When Sr2CuF6 (Cmce) ([100] axis strained uniaxially by -0.5%) is calculated with r2SCAN, the max. atomic spin moment m_s is 0.749 μ_B, the E_strain is 0.150 meV/atom and the applied uniaxial stress (σ > 0 for tension) is -0.497 GPa.

When MgZn3S2Se2 (R3m) is calculated with M08-HX, the calculated lowest direct bandgap is 5.023 eV.

We ran r2SCAN on a two-dimensional crystal of SnZnSe2 (biaxial in-plane strain ε = +1.2%) (remark: doubtful) and found that its electron affinity is 4.03 eV.

We ran PBEsol on Ni4Cu5In3 (P3m1) and found that its atomic volume is 13.1 Å³/atom.